Crystal & Symmetry & Case & Theory & Result \\
\hline
Ni$_2$WO$_5$ & C2/m & - & r2SCAN+U & E$_{form}$ -1.66 eV per atom \\
K$_2$Ba$_6$Cr$_2$ZrTiRu$_4$O$_{24}$ & C2/m & - & HSE06 & calculated E$_g$ 2.10 eV \\
Ta$_2$NbO$_8$ & C2/m & element: Li & r2SCAN & mean binding energy of lithium atoms in the host's interstices 4.05 eV; average open-circuit voltage (OCV) for Li insertion 4.05 V; volume expansion upon Li insertion -5.4 %; incorporated Li content x (atoms/f.u.) 1; energy above competing phases after full Li insertion 36 meV atom⁻¹ \\
MgFe$_2$Si$_4$O$_{12}$ & P$\bar{1}$ & - & r2SCAN+U+rVV10 & modulus of rigidity (G) 34 GPa; Young's modulus E 89 GPa \\